| Compound | System | Method | Remark | Binding energy (positive if bound) relative to interstitial H 4.8 Å into the GaN, Fermi level at the CBM of GaN [eV] |
|---|---|---|---|---|
| an N vacancy with added H near the interface of SiO2 on the polar faces of GaN | 3.9 Å into the GaN from interface 1, the Ga face, (0001), of GaN against SiO2 | DFT-HSE06 | one site in one model; not checked against measurements | 1.64 |